Simulation summary

SevenNet-0 (machine-learned potential) run on KIrF6 in R-3m finished: lowest optical phonon at the zone centre (negative if imaginary) = -41.91 cm⁻¹
SevenNet-l3i5+D3(BJ) (machine-learned potential) run on Sr2ZrPtO6 in I4/m finished: lowest optical phonon at the zone centre (negative if imaginary) = -70.17 cm⁻¹
PBEsol run on SrGa2 in P6/mmm, +3% uniaxial strain along [1-100] finished: lowest optical phonon at the zone centre (negative if imaginary) = 72.87 cm⁻¹
SevenNet-l3i5 (machine-learned potential) run on In3Al2N4Sb in R3m finished: lowest optical phonon at the zone centre (negative if imaginary) = 36.61 cm⁻¹
PET-OMat-S (machine-learned potential) run on CuHg2AlSe4 in I-42m finished: lowest optical phonon at the zone centre (negative if imaginary) = 29.36 cm⁻¹
MACE-MPA-0 (machine-learned potential) run on Ba2Ca4Si3GeO14 in Pm finished: lowest optical phonon at the zone centre (negative if imaginary) = 28.60 cm⁻¹
PET-OMat-S (machine-learned potential) run on Mn4TaNbO9 in P3c1 finished: lowest optical phonon at the zone centre (negative if imaginary) = 59.76 cm⁻¹
PET-MAD-S 1.6 (machine-learned potential) run on Zr2C3 in Cmcm finished: lowest optical phonon at the zone centre (negative if imaginary) = -453.9 cm⁻¹